HSE06 (relaxed in HSE06) run on Cl on O's site in amorphous InGaZnO4 (cooled at 270 K/ps), at an O site originally bonded to Ga at 1.83 Å, Zn at 2.02 Å, In at 2.14 Å, In at 2.21 Å (remark: a learned potential made the glass; not checked against measurements; one site in one model) finished: V_O filling energy per ½Cl2 (charge 0 vacant, +1 occupied, ε_F at the CBM, negative if energy is released) = -0.98 eV, V_O filling energy per ½Cl2 (charge +2 vacant, +1 occupied, ε_F at the CBM, negative if energy is released) = -1.42 eV